Computed values

r2SCAN+rVV10 predicts that BaIn2Bi in P4/mmm has a minimum barium–bismuth bond distance d_min of 3.50 Å and a distance between nearest indium atoms of 3.50 Å.

r2SCAN gives TaRuB in Pbam a distance between nearest boron atoms of 1.86 Å, a minimum ruthenium–boron bond distance d_min of 2.21 Å and a minimum tantalum–boron bond distance d_min of 2.32 Å.

r2SCAN gives Au3AlSn2 in Pm a minimum gold–aluminum bond distance d_min of 2.56 Å and a minimum gold–tin bond distance d_min of 2.83 Å.

r2SCAN+U gives Rb2Ba2NpO6 in C2/m a minimum neptunium–oxygen bond distance d_min of 2.07 Å, a minimum barium–oxygen bond distance d_min of 2.63 Å and a minimum rubidium–oxygen bond distance d_min of 2.86 Å.